1. Cu2CoScO5 (P2_1, monoclinic): r2SCAN+U formation enthalpy -1.74 eV/atom